With r²SCAN+SOC, we obtain for C28H18N4O8Zn2 in P-1 a valence spin splitting of 0.00 meV, a valence spin splitting coefficient α of 0.00 eV Å, a conduction spin splitting of 0.00 meV and a conduction spin splitting coefficient α of 0.00 eV Å.